Computed values

formula & space group & case & theory & result \\
\hline
TiSiO4 & I4_1/a & +1.5% [110] uniaxial strain & r²SCAN & energy relative to the unstrained structure 1.940 meV atom⁻¹; longitudinal stress in uniaxial tension (+) or compression (−) 4.885 GPa \\
NaCaLuH6 & P-6 & -0.8% biaxial strain in the (11-20) plane & PBEsol & energy relative to the unstrained structure 0.724 meV atom⁻¹; ⟨σ_∥⟩ (tension positive) -1.049 GPa \\